Computed values

With PBEsol ΔSCF on r2SCAN+rVV10 geometries, we obtain for a surface Ti atom (bonded to 5 N, and to N of the adsorbate; 0.1 Å below the adsorbate-free surface's top heavy atom) beside intact adsorbed trimethyl(pyrrolidino)silane on bare TiN(100) (coverage 0.86 per nm²) (remark: its lab check passed, but had no case like this) a core-level Ti 2p3/2 binding-energy shift (relative to the substrate's own line) of 0.15 eV.